First-principles data

Cu3AsSe2S2 (space group Cmm2); MS2; calculated band gap Eg: 0.00 eV